Formula, Space group, Functional, Total magnetic moment per atom [Bohr magnetons per atom]
Cr2MoO6, Pbcn, r2SCAN, 0.00
Sr4SnO5, P21, r2SCAN, 0.00
LaAlAs2, P21/c, r²SCAN+rVV10, 0.00
ZnMnCrTe3, I4mm, r²SCAN+rVV10, 0.00
LaAl4Si3, Cmcm, PBEsol, 0.00
Zn3In2N4, I-4, r2SCAN, 0.00
EuNi3N3, C2/c, r2SCAN, 0.89
HfAlC, P1, r2SCAN, 0.00